DFT (PBE) predicts that a nanosheet of GaSbSe3 (+3% equibiaxial in-plane strain) has a work function of 4.3 eV.
PW91 predicts that Zn2AuMg [Fm-3m] has a calculated band-gap energy of 0.0 eV.
DFT (PBEsol) predicts that HfSiC2 [P63mc] (+1% biaxial strain in the (10-10) plane) (remark: doubtful) has an average electronic part of the relative permittivity of 13.01 and a n_∞ (orientational average) of 3.607.
DFT (PBEsol) gives Sc3Y2N5 [C2/m] ((001) biaxial strain, ε = +0.75%) a length of lattice vector a of 10.41 angstrom, a lattice constant b of 4.690 angstrom, a cell parameter along the c axis of 7.331 angstrom, a D_calc of 5.036 g/cm³, a nearest-neighbor distance averaged over all atoms of 2.257 angstrom and a distance from yttrium to the closest atom in its first coordination shell of 2.313 angstrom.
DFT (PBEsol) gives Lu4HfO4Se4 [C2/m] a mean atomic volume of 18 Å^3/atom.
PBE+U predicts that VWBa2O6 [Fm-3m] has a mean atomic volume of 14 Å^3/atom.
PBE+U gives CsBeCrF6 [P21/m] a length of lattice vector a of 6.785 angstrom, a lattice constant b of 5.240 angstrom, a cell parameter along the c axis of 8.555 angstrom and a lattice angle β of the conventional cell of 109.2 °.
DFT (PBEsol) predicts that Ta2O5 [Cmmm] ((010) biaxial strain, ε = -1.2%) has a reciprocal of the direction-averaged inverse hole effective mass of 2.101 m_0, an energy difference ΔE with respect to the unstrained lattice of 7.034 meV per atom and an average in-plane stress (σ_xx + σ_yy)/2 (tensile > 0) of -6.601 GPa.
DFT (PBEsol) gives Al3NPSb [P3m1] (+1.5% uniaxial strain along [11-20]) an average Poisson strain of -0.428 %.
DFT (PBEsol) gives CdMnTe2 [R3m] (under 2 GPa) (remark: not the ground state) a length of lattice vector a of 4.464 angstrom, a cell parameter along the c axis of 21.48 angstrom, a D_calc of 5.678 g/cm³, a nearest-neighbor distance averaged over all atoms of 2.685 angstrom, a distance from tellurium to the closest atom in its first coordination shell of 2.646 angstrom and a longest center-to-vertex distance in the Te coordination polyhedron of 2.772 angstrom.
r2SCAN meta-GGA predicts that α-Zr ((0001) biaxial strain, ε = -2.4%) (remark: doubtful) has an energy difference ΔE with respect to the unstrained lattice of 15.09 meV per atom.
DFT (PBEsol) predicts that GaInTe3 [R32] has a mean density of states in a window of roughly ±0.2 eV centred on E_F of 0.156 states/eV per atom.
DFT (PBE) gives SnNa2Br3I3 [Fmm2] a mean atomic volume of 46 Å^3/atom.
In experiments on Ti5Si3 (P63/mcm), the density is 4.32 g/cm³ (hexagonal, X-ray density) and a = 7.431 Å (Mn5Si3 type). DFT (PBEsol) predicts that hexagonal Ti5Si3 has a D_calc of 4.465 g/cm³, a nearest-neighbor distance averaged over all atoms of 2.544 angstrom, a length of lattice vector a of 7.404 angstrom, a cell parameter along the c axis of 5.070 angstrom and a mean first-shell distance ⟨R⟩ for the Ti site of 2.873 angstrom.
rigid-ion Morse (force field) gives CuAlTi2O6 [R3] (remark: without LO-TO splitting) a top zone-centre optical mode of 850 cm⁻¹.
PBE+U predicts that Mn2K3O2F7 [C2/c] has a mean atomic volume of 16 Å^3/atom.
rev-vdW-DF2 predicts that ordered GeS0.25Se0.75 [Pm] (under 8 GPa) has a mean atomic volume of 19 Å^3/atom.
PET-MAD-S 1.6 (machine-learned potential) predicts that ordered HfTa0.5Nb0.5C2 [Cmmm] has an energy per atom referenced to the P2/m atomic arrangement of 14.94 meV per atom.
SevenNet-l3i5 (machine-learned potential) predicts that Ga3PAs2 [Imm2] has an E_f of -0.4 eV per atom.
revPBE gives AlCuCo2 [P4/mmm] a calculated band-gap energy of 0.0 eV.
SCAN gives Al2Mg [Fd-3m] a mean atomic volume of 19 Å^3/atom.
PET-OMAD-S (machine-learned potential) predicts that ordered AlP0.2Sb0.8 [R3m] has a lowest optical phonon frequency at Γ (imaginary shown as negative) of 37.50 cm⁻¹.
DFT (PBEsol) predicts that SnSi5 [P-6m2] has a mean density of states in a window of roughly ±0.4 eV centred on E_F of 0.125 states/eV per atom.
DFT (PBE) predicts that CuNiSe2S2 [P2/m] (+1% uniaxial strain parallel to [001]) has a mean atomic volume of 18 Å^3/atom.
r2SCAN meta-GGA predicts that VCdAg2F8 [I-4] has a largest on-site spin moment of 1.080 μB.
DFT (PBEsol) gives TaV3O8 [Amm2] (+0.5% uniaxial strain along [010]) a length of lattice vector a of 5.911 angstrom, a lattice constant b of 5.750 angstrom, a cell parameter along the c axis of 8.472 angstrom, a D_calc of 5.326 g/cm³, a nearest-neighbor distance averaged over all atoms of 1.819 angstrom and a distance from vanadium to the closest atom in its first coordination shell of 1.680 angstrom.
PET-MAD-S 1.6 (machine-learned potential) predicts that ordered Sn0.0625Ge0.0625Si0.875 [P-42m] has a mean atomic volume of 21 Å^3/atom.
DFT-LDA gives a nanosheet of InS a lowest optical phonon frequency at Γ (imaginary shown as negative) of 43.70 cm⁻¹.
DFT (PBE) gives spinel CdAl2O4 [Fd-3m] a mean atomic volume of 11 Å^3/atom.
MACE-MPA-0 (machine-learned potential) gives ZrPbO3 [P4mm] (remark: without LO-TO splitting) a top zone-centre optical mode of 552 cm⁻¹.
DFT (PBEsol) gives Cd6SSe5 [P3m1] a calculated E_g^dir of 0.549 eV.
DFT-LDA predicts that a sheet of SnCdSSe (-1.6% biaxial strain in its plane) has a lowest optical phonon frequency at Γ (imaginary shown as negative) of 52.14 cm⁻¹.